Computed values

crystal; symmetry; method; remark; elastic constant C44 [GPa]; ν_H; speed of sound (longitudinal, polycrystalline) [km s⁻¹]; polycrystalline transverse sound velocity [km s⁻¹]; Debye temperature from elastic constants [K]
Hf6GaBi2; P-62m; SevenNet-l3i5 (machine-learned potential); doubtful: it relaxed to a cell whose proportions differ from the given one's by over 8%; 47.69; 0.358; 3.250; 1.528; 181.7
lanthanum platinum arsenide LaPtAs; P-6m2; PET-OMat-S (machine-learned potential); -; 34.85; 0.323; 3.906; 1.999; 235.5